DFT results

DFT-r2SCAN predicts that Pd₉CuZn₂ (P4/mmm) has a density of states N(E) averaged over approximately E_F ± 0.4 eV of 0.806 states/eV per atom.

DFT-r2SCAN predicts that neutral antisite zirconium on the yttrium sublattice (Zr(Y)) (6-fold site) in Y₃Zr₂N₄ (P3̄m1) (relative to the pure elements, supercell of 36 atoms) has a ΔE_f of 0.34 eV.

PBEsol+U predicts that a two-dimensional crystal of NpSeO₅ has an electron affinity (EA) of 4.65 eV.

DFT-r2SCAN predicts that Al₂B₂P₃Sb (112̄0) (R3m) (9.1 Å thick film) has a VBM depth below vacuum of 5.16 eV.

HSE12 predicts that PtNi₂Si₃ (112̄0) (R3m) (3.7 Å thick film) (remark: doubtful: it includes the strain energy of another functional's geometry) has a surface energy of 1.39 J/m2.

DFT-HSE06 predicts that a (010) slab of Y₂ScRh₃ (approx. thickness: 14 Å, orientation: {110} (parent cubic basis), substitution: Ir for outermost Rh) has a density of states N(E) averaged over approximately E_F ± 0.2 eV of 0.426 states/eV per atom.

PET-OMat-S (machine-learned potential) gives germanium at the silicon position (Ge(Si)) (3-fold site) in CeCoSi₂ (Cmcm) (1 out of 16) a substitutional energy of 0.14 eV.

MS-B86bl gives Si substituting for Al (site 1 of 3) in In3Al3NP5 (P3m1) (1 in 9) (remark: doubtful) a substitutional energy of 1.35 eV.